r2SCAN+rVV10 shifted to the HSE06 gap predicts that Ba2SnTe4 (space group P21/c) has a refractive index in the long-wavelength limit of 2.88, an optical permittivity ε_opt of 8.30, an index of refraction n for 589 nm light of 3.22, a static electronic birefringence of 0.362, an optical birefringence at 589 nm of 0.504 and a direct absorption onset at α = 1 μm⁻¹ of 1.44 eV. r2SCAN meta-GGA predicts that C₂CuSnTi₄ (space group P6̄m2) has an avg. Im ε_inter for λ from 800 to 2500 nm of 33.